Calculated properties

compound  symmetry  system  method  remark  computed minimum direct band gap [eV]
Na2ScSbS4  P2/m  on the lattice of Na2ScSbSe4  HSE06  -  2.160
stannite Cu₂HgGeTe₄  -  -  HSE06  -  0.369
GaAl3PAs3  Cm  -  HSE06  -  2.437
CdBeSeTe  P3m1  -  r2SCAN  -  0.921
SrNiF6  R-3m  -  HSE06  -  3.746
K₂Ti₂O₅  C2/m  -  DD-r2SCANH  -  6.629
CaZrV₂O₈  I4̄m2  -  MGGAC  -  3.119
F  R3̄m  under 6 GPa pressure  r2SCAN+D3(BJ)  doubtful  2.839